## Pd8PtTe6 (space group Pm), middle pair
SevenNet-0 (machine-learned potential) results
energy of the pair relative to the two isolated defects: -0.159 eV